DFT results

- AlF3 (Cmcm): Boltzmann equation in r²SCAN relative coherence contribution to the lattice thermal conductivity at 300 K (BTE, r2SCAN) 8.23 %, κ_L,max/κ_L,min at 300 K (r2SCAN, BTE) 1.57, κ_lat along the lowest-conductivity axis (T = 300 K, BTE, r²SCAN) 8.87 W m-1 K-1, mean relative phonon linewidth at 300 K (BTE, r2SCAN) 1.18 %, directionally averaged lattice thermal conductivity κ_L at 300 K from the r2SCAN phonon BTE 11.05 W m-1 K-1, r²SCAN κ_l,avg at T = 300 K and grain size d = 20 nm 6.64 W m-1 K-1; vs measured: AlF3 (phase not stated): thermal conductivity 0.31 W/(m K) (cross-plane, 0.194-0.544 um film on sapphire)
- CaAg3Ga2(201) surface (No. 65): r2SCAN meta-GGA γ_surf 0.87 J/m²
- AsIO5 (No. 9), gap: HSE06, wavelength: 589, thickness: 500: r²SCAN with independent particles and HSE06's gap difference in optical absorption threshold between polarizations 0.25 eV, α at λ = 589 nm 0.00 per μm, photovoltaic efficiency limit for an absorber thickness of 500 nm 0.0 %, ε_∞ (IPA) 3.84, Abbe number 19.9
- PuTa2Ru3 (P4/mmm): Meep, on r²SCAN dense-line contrast of the mask 91.4 %, mask's best-focus shift between two pitches 9.9 nm
- huntite-type NdGa3(BO3)4: Boltzmann equation in r²SCAN relative coherence contribution to the lattice thermal conductivity at 300 K (BTE, r2SCAN) 9.71 %, κ_L,max/κ_L,min at 300 K (r2SCAN, BTE) 1.14, κ_lat along the lowest-conductivity axis (T = 300 K, r²SCAN) 4.85 W m-1 K-1, mean relative phonon linewidth at 300 K (BTE, r2SCAN) 1.76 %, directionally averaged lattice thermal conductivity κ_L at 300 K from the r2SCAN phonon BTE 5.07 W m-1 K-1
- Gd3Ga5O12 garnet: r2SCAN meta-GGA bulk modulus K 173 GPa; vs measured: bulk modulus 172 GPa (garnet, single crystal, 298 K, from single-crystal stiffnesses)
- BiRhS (No. 198), temperature: 300, mass of: S, mass: 127.6: Boltzmann equation in the hybrid HSE06, with S's mass set to 127.6 average lattice thermal conductivity at 300 K from the Boltzmann transport equation (HSE06, mass of one element changed) 10.65 W m-1 K-1, lattice thermal conductivity along the most conductive direction at 300 K from the Boltzmann transport equation (HSE06, atomic mass of one element changed) 10.65 W m-1 K-1, lattice thermal conductivity along the least conductive direction at 300 K (BTE, HSE06, atomic mass of one element changed) 10.65 W m-1 K-1, κ_L,max/κ_L,min at 300 K (HSE06 phonon BTE, mass of one element altered) 1.00, mean lattice thermal conductivity κ_l at 300 K from HSE06 Boltzmann transport, with all elements monoisotopic and one assigned a different mass 10.72 W m-1 K-1, average fractional linewidth Γ/ω at T = 300 K from the HSE06 phonon BTE with a fictitious mass for one atomic species 0.44 %
- Nb3C2 (No. 12): r²SCAN+rVV10 modulus of rigidity (G) 127 GPa, modulus of elasticity in tension 322 GPa
- double perovskite Ba2CaTeO6: r2SCAN meta-GGA total magnetic moment per atom 0.00 Bohr magnetons per atom
- Ta3B2(201) surface (No. 127): r2SCAN meta-GGA γ_surf 3.26 J/m²
- HfSb (No. 63): vdW-DF3-opt2 ρ_calc 11.00 g/cm3, energy relative to competing phases -86 meV atom⁻¹, density of states at the Fermi level 0.59 per eV per atom
- Bi3Te2S2 (No. 12): r²SCAN+rVV10, from the Fermi surface mean plasma frequency 2.96 eV